DFT results

According to DFT (PBEsol), the (001) surface of HfCoGe (Pnma) (3.6 Å film) has an electronic DOS in a window of about ±0.2 eV centered on the Fermi energy of 0.742 states/eV per atom. At the HSE06 hybrid DFT level, an Y2Fe2CSn2(010) slab (C2/m) (6.1 Å thick layer) shows an electronic DOS in a window of about ±0.2 eV centered on the Fermi energy of 0.378 states/eV per atom, a spin polarisation near the Fermi level of 27.55 % and a max. atomic spin moment m_s of 2.560 μ_B. According to DFT (PBEsol), a PdGaO2(11-20) slab (R-3m) (8.8 Å thick layer) has an electronic DOS in a window of about ±0.2 eV centered on the Fermi energy of 0.283 states/eV per atom. According to DFT-LDA, a (11-20)-oriented surface of scandium polonide (ScPo) (P63/mmc) (4.0 Å thick layer) has an electronic DOS in a window of about ±0.2 eV centered on the Fermi energy of 1.269 states/eV per atom. At the r2SCAN meta-GGA level, a HfCrSi(001) slab (Pnma) (11.7 Å thick layer) shows an electronic DOS in a window of about ±0.2 eV centered on the Fermi energy of 0.679 states/eV per atom. According to HSE03+SOC, a MgPt2Al(100) slab (I4/mmm) (6.1 Å thick layer) has an electronic DOS in a window of about ±0.2 eV centered on the Fermi energy of 0.363 states/eV per atom. According to vdW-DF, the (010) surface of NaO3 (Imm2) (10.8 Å film) has an electronic DOS in a window of about ±0.2 eV centered on the Fermi energy of 0.362 states/eV per atom. At the r2SCAN meta-GGA level, a Ti3Nb2Ru5(110) slab (P2/m) (8.4 Å thick layer) shows an electronic DOS in a window of about ±0.2 eV centered on the Fermi energy of 0.635 states/eV per atom. According to r²SCAN+SOC, SrZnSn2 (P21/m) has an electronic DOS in a window of about ±0.2 eV centered on the Fermi energy of 0.223 states/eV per atom. At the DFT (PBEsol) level, a NbIr3(10-10) slab (P63/mmc) (9.6 Å thick layer) shows an electronic DOS in a window of about ±0.2 eV centered on the Fermi energy of 0.877 states/eV per atom. According to DFT (PBEsol), the (11-20) surface of Ta3AsP2 (P-6m2) (5.0 Å film) has an electronic DOS in a window of about ±0.2 eV centered on the Fermi energy of 0.803 states/eV per atom. According to DFT (PBEsol), a Hf2CoAu(010) slab (P21/m) (4.2 Å thick layer) has an electronic DOS in a window of about ±0.2 eV centered on the Fermi energy of 0.948 states/eV per atom. At the r2SCAN meta-GGA level, BaZrP2 (R-3m) shows an electronic DOS in a window of about ±0.2 eV centered on the Fermi energy of 0.133 states/eV per atom. At the r2SCAN meta-GGA level, the (010) surface of ZrTi3Nb3 (P21/m) (11.8 Å film) shows an electronic DOS in a window of about ±0.2 eV centered on the Fermi energy of 1.460 states/eV per atom. At the HSEsol+SOC level, an Au2AgIn(100) slab (I-4m2) (10.2 Å thick layer) (remark: doubtful) shows an electronic DOS in a window of about ±0.2 eV centered on the Fermi energy of 0.261 states/eV per atom. According to r²SCAN+SOC, a Mg2Rh2Si(100) slab (P4/mbm) (6.1 Å thick layer) has an electronic DOS in a window of about ±0.2 eV centered on the Fermi energy of 0.620 states/eV per atom. According to DFT-LDA, an Ag5Se(10-10) slab (P-62m) (8.7 Å thick layer) (remark: doubtful) has an electronic DOS in a window of about ±0.2 eV centered on the Fermi energy of 0.234 states/eV per atom. According to PBEsol+SOC, a TaVRuAl(110) slab (F-43m) (4.4 Å thick layer) has an electronic DOS in a window of about ±0.2 eV centered on the Fermi energy of 1.141 states/eV per atom, a max. atomic spin moment m_s of 1.856 μ_B and a maximum absolute m_orb over all atomic sites of 0.058 μ_B. According to DFT (PBEsol), PuOF (P4/nmm) (remark: doubtful) has an electronic DOS in a window of about ±0.2 eV centered on the Fermi energy of 1.645 states/eV per atom and a spin polarisation near the Fermi level of 100 %. According to DFT (PBEsol), a MgCu3Zn2(10-10) slab (P63/mmc) (10.8 Å thick layer) has an electronic DOS in a window of about ±0.2 eV centered on the Fermi energy of 0.368 states/eV per atom. At the DFT (PBEsol) level, a LiCe2O3H(100) slab (Immm) (3.4 Å thick layer) shows an electronic DOS in a window of about ±0.2 eV centered on the Fermi energy of 1.600 states/eV per atom, a spin polarisation near the Fermi level of 97.92 % and a max. atomic spin moment m_s of 0.738 μ_B. At the MS-B86bl level, a Mg3PdZn(110) slab (C2/m) (8.7 Å thick layer) (remark: doubtful) shows an electronic DOS in a window of about ±0.2 eV centered on the Fermi energy of 0.398 states/eV per atom. According to TASK, a (010)-oriented surface of lithium ozonide (LiO3) (Imm2) (9.9 Å thick layer) has an electronic DOS in a window of about ±0.2 eV centered on the Fermi energy of 0.197 states/eV per atom. At the r2SCAN meta-GGA level, Rh2AgZn3 (Cmmm) shows an electronic DOS in a window of about ±0.2 eV centered on the Fermi energy of 0.149 states/eV per atom. According to r2SCAN meta-GGA, a VAu8(001) slab (I4/mmm) (8.0 Å thick layer) (remark: not the ground state) has an electronic DOS in a window of about ±0.2 eV centered on the Fermi energy of 0.474 states/eV per atom, a spin polarisation near the Fermi level of 39.80 % and a max. atomic spin moment m_s of 2.804 μ_B. At the MVS level, an ordered Hf0.5Zr0.375Ti0.125(010) slab (Pmn21) (12.6 Å thick layer) (remark: doubtful) shows an electronic DOS in a window of about ±0.2 eV centered on the Fermi energy of 0.538 states/eV per atom. At the WC level, PtNiSb4 (P2/m) shows an electronic DOS in a window of about ±0.2 eV centered on the Fermi energy of 0.371 states/eV per atom. According to r2SCAN meta-GGA, LaPtAuGa2 (P4/nmm) (remark: doubtful) has an electronic DOS in a window of about ±0.2 eV centered on the Fermi energy of 0.504 states/eV per atom. According to DFT-LDA, Au2GaSn2 (Cmc21) has an electronic DOS in a window of about ±0.2 eV centered on the Fermi energy of 0.251 states/eV per atom. According to HSE12s, Y2FeC2 (C2/m) has an electronic DOS in a window of about ±0.2 eV centered on the Fermi energy of 0.328 states/eV per atom, a spin polarisation near the Fermi level of -29.80 % and a max. atomic spin moment m_s of 2.481 μ_B. At the r2SCAN meta-GGA level, Pd4Ag5 (I4/mmm) shows an electronic DOS in a window of about ±0.2 eV centered on the Fermi energy of 0.332 states/eV per atom. According to HSE06 hybrid DFT, a (100)-oriented surface of iridium diboride (IrB2) (Pmmn) (7.8 Å thick layer) has an electronic DOS in a window of about ±0.2 eV centered on the Fermi energy of 0.144 states/eV per atom.